Crystal & Space group & Method & θ$_{D}$^el [K] \\
\hline
Ga4AlSb5 & I-4m2 & PBEsol & 260.9 \\
MgRaPH & P3m1 & PBEsol & 265.4 \\